First-principles data

GFN1-xTB (tight binding) run on SnSi5C6 (space group Cm) (remark: doubtful) finished: electron effective mass = 0.43 m_e
LDA run on MoSeTe (space group R3m), nanosheet, 2 monolayers finished: electron effective mass = 0.62 m_e
revPBE+D3(BJ) run on β-PbO, nanosheet, layer number N = 1 finished: electron effective mass = 0.36 m_e
PBE run on MgZn2S2Se (space group I-4m2) finished: electron effective mass = 0.17 m_e